CCSD(T)//ωB97X-D3(BJ) predicts that gas-phase negative ion formation via e⁻ + MoHCl<sub>2</sub> → MoCl<sub>2</sub>⁻ + H (remark: not checked against measurements) has a thermochemical threshold energy at 0 K of 0.01 eV.
r2SCAN + transition-state theory with a kT/h prefactor gives missing O atom near the interface of amorphous HfO<sub>2</sub> with amorphous InGa<sub>3</sub>Zn<sub>2</sub>O<sub>8</sub> (0.9 Å into the amorphous HfO2 from interface 2, total charge +1, reaction: H in the O vacancy → the vacancy + H on a nearby anion) (remark: one path at one site in one model; not checked against measurements) a log10 of the zero-point-corrected forward rate per second (at 125 °C) of -7.0 and a log10 of the zero-point-corrected forward rate per second (at 400 °C) of 1.4.
LAK on r2SCAN geometries gives a Zn atom (bonded to 4 O at 1.94 to 2.06 Å) in amorphous In-Ga-Zn oxide (In:Ga:Zn = 1:3:2) (defect-free, quenched sample 7) (remark: such values missed their lab check; a learned potential made the glass) a quadrupole coupling C_Q of ⁶⁷Zn of 22.3 MHz.
PBEsol predicts that the face-centred cubic Ir(111) / B / face-centred cubic Ir(111) stack with B at 6.9 × 10¹⁴ cm⁻² (listed from the bottom up, close-packed rows parallel, the two leads twinned) (remark: the same calculation in r2SCAN missed its lab check; an idealized interface) has a work of separation (at the weakest cut) of 5.00 J/m².
detailed balance with unit sticking on RPBE//rev-vdW-DF2 predicts that CHCOH on Co(0001) (remark: the same calculation in rev-vdW-DF2 missed its lab check on binding energies) has a log10 of the desorption rate constant in s⁻¹ (200 °C) of -6.5, a log10 of the desorption rate constant in s⁻¹ (300 °C) of -2.3 and a log10 of the desorption rate constant in s⁻¹ (400 °C) of 0.7.
r2SCAN+rVV10 predicts that single Ga atom on Se-deficient freestanding monolayer 1H-WSe<sub>2</sub>, one Se atom removed from the top surface (remark: this method missed its lab check) has a binding energy (at its deepest site, against the free atom, positive if bound) of 2.35 eV, an energy relative to the free atom (at the transition state for passing through) of 1.70 eV, an energy relative to bulk Ga (at its deepest site) of 0.69 eV, an energy relative to bulk Ga (at the transition state for passing through) of 4.73 eV, an energy relative to an adatom on the pristine sheet (at its deepest site) of -1.49 eV and an energy relative to an adatom on the pristine sheet (at the transition state for passing through) of 2.55 eV.
harmonic transition-state theory on r2SCAN+rVV10//rev-vdW-DF2 predicts that the reaction Mo(OH)* → MoO* + H* on Mo/Si-terminated tetragonal MoSi2(110) (remark: the same calculation in rev-vdW-DF2 missed its lab check on barriers) has a log10 of the forward rate constant in s⁻¹ (200 °C) of 0.4, a log10 of the forward rate constant in s⁻¹ (300 °C) of 2.4, a log10 of the forward rate constant in s⁻¹ (400 °C) of 3.8 and a log10 of the backward rate constant in s⁻¹ (300 °C, per site at unit coverages) of 2.8.
PBEsol predicts that the band of the O-H stretch of OH bonded to two Al (mixed with the O-H stretch of weakly hydrogen-bonded OH bonded to two Al; one mode per cell) at the reacting site after the step O-H* + SiH2Cl2 → O-SiH2Cl* + HCl on hydroxyl-terminated α-Al<sub>2</sub>O<sub>3</sub>(0001) (15.3 μ-OH/nm²) (1.4 nm² cell) (remark: not checked against measurements; the product may have lower forms) has an infrared intensity (per cell, field normal to the surface) of 45 km/mol.
LDA on r2SCAN geometries gives the APB on (110) in AlIr [Pm-3m] (with a shift of 1/2[1-11], after sliding sideways from the ideal structure, under 2% tensile biaxial strain in the plane) (remark: the same calculation in r2SCAN missed its lab check) a fault energy of 587 mJ/m².
r2SCAN on r2SCAN+rVV10 geometries predicts that the reaction Si-N + H2S → Si-SH + H-N of one molecule with one Si-N bond in amorphous-phase Si<sub>3</sub>N<sub>4</sub> (at one 1.74 Å bond picked as typical, with the attacked Si bonded to 4 N, and the leaving N to 3 Si at angles of 109° and 130° to the bond) (remark: barely checked against measurements; a learned potential made the glass; other bonds change too; probably about 0.2 eV too low, to judge by coupled cluster on molecules; includes the molecule's move from another atom, where it may react more easily; the attacked bond doesn't fully break) has an activation barrier (from the molecule's lowest state beside the bond) of 0.92 eV.
LDA gives wurtzite GaN with 18.8% Be on the cation sublattice compensated by V_N on 6.25% of N sites (stress-free, one quasi-random Ga39Be9N45 cell) (remark: the same calculation in r2SCAN+rVV10 missed its lab check) an optical permittivity perpendicular to c of 5.58 and an optical permittivity along c of 5.72.
transition-state theory on rev-vdW-DF2//r2SCAN+rVV10 predicts that tricarbonyl(trimethylenemethane)ruthenium adsorbed on a full inhibitor layer of 3-hexyne (bound by hexyne + H* → C6H11*; 2.5 per nm²) on amorphous HfO2 with 6.7 OH per nm² (1.19 nm² cell, gas at 10 Pa) (remark: not checked against measurements; one patch of a glass that a learned potential made; with estimated vibrations) has a log10 of the equilibrium fractional coverage by the intact molecule, ignoring reactions (250 °C) of -9.0.